Simulation summary

HSE06 hybrid DFT predicts that NaO(1 0 0) in Immm, no. 71 (12.5 Å film) has an average distance from each atom to its closest neighbor of 1.893 angstrom, a distance between the top and bottom atomic planes of the slab of 10.52 angstrom and a minimum nearest-neighbour distance of 1.476 angstrom.

DFT (PBEsol) predicts that a (010)-oriented slab of AgOF (about 10 Å thick (on the ordered crystal's own axes), with Au for the outermost Ag) has an average distance from each atom to its closest neighbor of 1.841 angstrom, an out-of-plane distance between the outermost atoms of 8.188 angstrom and a substituent–host nearest-neighbor distance in the film of 2.030 angstrom.

DFT (PBEsol) gives the (100) surface of Pt2Au in I4/mmm (5.6 Å film) an average distance from each atom to its closest neighbor of 2.683 angstrom, a distance between the top and bottom atomic planes of the slab of 4.045 angstrom and a minimum nearest-neighbour distance of 2.655 angstrom.

HSE06 hybrid DFT gives CdZnS2(1 0 0) in P-4m2, no. 115 (5.9 Å film) an average distance from each atom to its closest neighbor of 2.380 angstrom, a distance between the top and bottom atomic planes of the slab of 4.357 angstrom and a minimum nearest-neighbour distance of 2.292 angstrom.

r2SCAN meta-GGA gives LaNiBi(1 1 0) in F-43m, no. 216 (4.7 Å film) an average distance from each atom to its closest neighbor of 2.495 angstrom and a distance between the top and bottom atomic planes of the slab of 2.499 angstrom.

r2SCAN meta-GGA gives Ag2Cu3Al2(0 0 1) in C2/m, no. 12 (20.8 Å film) an average distance from each atom to its closest neighbor of 2.538 angstrom, a distance between the top and bottom atomic planes of the slab of 19.58 angstrom and a minimum nearest-neighbour distance of 2.445 angstrom.

DFT (PBEsol) gives PtNi2Cu3(0 1 0) in Cm, no. 8 (6.5 Å film) an average distance from each atom to its closest neighbor of 2.426 angstrom, a distance between the top and bottom atomic planes of the slab of 5.151 angstrom and a minimum nearest-neighbour distance of 2.375 angstrom.

r2SCAN meta-GGA gives La2PtSe(11-20) in P63/mmc, no. 194 (4.1 Å film) an average distance from each atom to its closest neighbor of 2.821 angstrom, a distance between the top and bottom atomic planes of the slab of 2.257 angstrom and a minimum nearest-neighbour distance of 2.755 angstrom.